First-principles data

amorphous Al2O3 with 7.2 F atoms/nm², surface Al atom (bonded to F and 3 O, and to C of the adsorbate; 1.5 Å below the adsorbate-free surface's top heavy atom) beside intact adsorbed GaMe3, adsorbate coverage of 0.90 per nm² | PBEsol ΔSCF on r2SCAN+rVV10 geometries (remark: its lab check passed, but had no case like this; one small patch, and a learned potential made the glass; the surface is metastable, as it has a lower form; at best metastable, as a reacted form is lower; a bond of the surface opens) | Al 2p3/2 BE shift from the substrate signal: 0.67 eV